First-principles data

Calculations on a neutral Be vacancy in BeZn3S2Se2 [Cmm2] (32-atom cell) with r2SCAN meta-GGA yield a mean outward shift of the defect site's first shell of neighbours of 0.055 Å and a largest shift of a host atom of 0.141 Å.
Calculations on the neutral Ni vacancy (12-fold site) in VNi5In [P4/mmm, No. 123] (simulation box of 28 atoms) with r2SCAN meta-GGA yield a mean outward shift of the defect site's first shell of neighbours of -0.042 Å and a largest shift of a host atom of 0.043 Å.